Calculations on an O vacancy close to the o-HfO2(100)/a-Al2O3 heterointerface (3-coordinated site (all Al) in amorphous Al2O3, 3.9 Å away from interface 2) with HSE06 hybrid DFT (remark: one site in one model; shallow levels aren't counted; a nearby site is lower; a lower state of another sort isn't counted; includes a wider rearrangement of the stack; a lower structure may be missing) yield a lowest-energy charge state with the Fermi level at the valence-band maximum of orthorhombic HfO2 of 2 e and a stable charge q for EF at the CBM of orthorhombic HfO2 of 0.00 e.